Calculations on HfSi2 (Fm-3m) with optB88-vdW yield a mean density of states in a window of roughly ±0.2 eV centred on EF of 0.732 states/eV per atom and an average band velocity magnitude at EF of 4.390 10⁵ m/s.
Calculations on rhombohedral Ni₃Cu₃Sn₂ (R3̄m) (at 2.5 GPa) with DFT (r2SCAN) yield a mean density of states in a window of roughly ±0.2 eV centred on EF of 0.407 states/eV per atom.
With DFT-PBEsol, we obtain for rhombohedral Co₃PdFe₃ (R3) a mean density of states in a window of roughly ±0.2 eV centred on EF of 0.868 states/eV per atom, a spin polarization near the Fermi level of -59.75 % and a maximum local spin moment of 2.593 μ_B.
Calculations on orthorhombic SnHgSeTe (Pmm2) (+3% uniaxial strain along [010]) with DFT (r2SCAN) yield a mean density of states in a window of roughly ±0.2 eV centred on EF of 0.194 states/eV per atom, an average band velocity magnitude at EF of 6.917 10⁵ m/s, a strain energy Es of 6.272 meV atom⁻¹ and a uniaxial normal stress (compression negative) of 2.282 GPa.
With TPSS, we obtain for rock-salt ScN (Fm-3m) (+1.5% uniaxial strain along [001]) a mean density of states in a window of roughly ±0.2 eV centred on EF of 0.018 states/eV per atom.
Calculations on monoclinic MoTiAgAl₆ (P2) (at 7.5 GPa) with DFT-PBEsol yield a mean density of states in a window of roughly ±0.2 eV centred on EF of 0.677 states/eV per atom.
With PBEsol+U, we obtain for corundum vanadium(III) oxide (R3̄c) (remark: doubtful) a mean density of states in a window of roughly ±0.2 eV centred on EF of 0.183 states/eV per atom and a spin polarization near the Fermi level of 99.99 %.
With DFT-PBEsol, we obtain for rhombohedral Li₂Nb₂O₃Te₃ (R3) a mean density of states in a window of roughly ±0.2 eV centred on EF of 0.520 states/eV per atom.
Calculations on monoclinic ordered Hf₀.₂₅Zr₀.₂₅Ti₀.₅Si (Pm) (+3% biaxial strain in the (010) plane) with DFT-PBEsol yield a mean density of states in a window of roughly ±0.2 eV centred on EF of 0.344 states/eV per atom, a strain energy Es of 22.96 meV atom⁻¹ and a ⟨σ∥⟩ (tension positive) of 7.415 GPa.
Calculations on rhombohedral SbAlP₂ (R3m) with DFT (r2SCAN) (remark: doubtful) yield a mean density of states in a window of roughly ±0.2 eV centred on EF of 0.069 states/eV per atom.
With DFT (LDA), we obtain for rhombohedral PdPtSe₂ (R3m) (on the lattice of PdPtTe2) a mean density of states in a window of roughly ±0.2 eV centred on EF of 0.591 states/eV per atom and an average band velocity magnitude at EF of 5.456 10⁵ m/s.
Calculations on orthorhombic PdNiSn₂ (Pmn2₁) with vdW-DF yield a mean density of states in a window of roughly ±0.2 eV centred on EF of 0.366 states/eV per atom.
Calculations on rhombohedral Li₄Au₂PbSn (R3m) with DFT-PBEsol yield a mean density of states in a window of roughly ±0.2 eV centred on EF of 0.246 states/eV per atom.
Calculations on orthorhombic WZrSi₂ (Pmc2₁) (on the lattice of WTiSi2) with DFT (r2SCAN) yield a mean density of states in a window of roughly ±0.2 eV centred on EF of 0.549 states/eV per atom.
Calculations on rhombohedral InPbTe (R3̄m) (at 1.5 GPa) with DFT (LDA) yield a mean density of states in a window of roughly ±0.2 eV centred on EF of 0.134 states/eV per atom.
Calculations on cubic nickel(II) oxide (Fm3̄m) with TPSS (remark: not the ground state) yield a mean density of states in a window of roughly ±0.2 eV centred on EF of 0.266 states/eV per atom, an average band velocity magnitude at EF of 2.473 10⁵ m/s, a spin polarization near the Fermi level of 19.23 % and a maximum local spin moment of 1.605 μ_B. Experimentally, NiO (Fm-3m) has an ordered moment of 1.77 μB (for Ni).
With TPSS, we obtain for rhombohedral AuSbAsBr (R3m) a mean density of states in a window of roughly ±0.2 eV centred on EF of 0.623 states/eV per atom and an average band velocity magnitude at EF of 5.335 10⁵ m/s.
Calculations on hexagonal FeCo₂Ni (P6̄m2) with DFT (r2SCAN) yield a mean density of states in a window of roughly ±0.2 eV centred on EF of 0.777 states/eV per atom, an average band velocity magnitude at EF of 3.388 10⁵ m/s, a spin polarization near the Fermi level of -66.85 % and a maximum local spin moment of 2.706 μ_B.
With DFT (r2SCAN), we obtain for orthorhombic PdNiGeSi (Pmn2₁) (-0.5% biaxial strain in the (100) plane) a mean density of states in a window of roughly ±0.2 eV centred on EF of 0.304 states/eV per atom, a strain energy Es of 0.197 meV atom⁻¹ and a ⟨σ∥⟩ (tension positive) of -0.147 GPa.
Calculations on rhombohedral La₂NiAlO₆ (R3̄) with rSCAN yield a mean density of states in a window of roughly ±0.2 eV centred on EF of 0.286 states/eV per atom, a spin polarization near the Fermi level of 100 % and a maximum local spin moment of 0.998 μ_B.
Calculations on orthorhombic Ti₂WAl₅ (Pmm2) (+1% biaxial strain in the (001) plane) with DFT-PBEsol yield a mean density of states in a window of roughly ±0.2 eV centred on EF of 0.571 states/eV per atom, a strain energy Es of 1.518 meV atom⁻¹ and a ⟨σ∥⟩ (tension positive) of 1.667 GPa.
With DFT-PBE, we obtain for tetragonal Tl₂SbBi (P4̄m2) (on the lattice of In2SbBi) a mean density of states in a window of roughly ±0.2 eV centred on EF of 0.187 states/eV per atom and an average band velocity magnitude at EF of 5.626 10⁵ m/s.
With DFT-PBEsol, we obtain for alpha-zirconium monosilicide (Pnma) (+3% biaxial strain in the (001) plane) a mean density of states in a window of roughly ±0.2 eV centred on EF of 0.263 states/eV per atom, a strain energy Es of 28.76 meV atom⁻¹ and a ⟨σ∥⟩ (tension positive) of 8.376 GPa.
With DFT (LDA), we obtain for hexagonal ordered Ru₂Ge₀.₅Si₀.₅ (P6̄m2) a mean density of states in a window of roughly ±0.2 eV centred on EF of 1.535 states/eV per atom and a maximum local spin moment of 0.000 μ_B.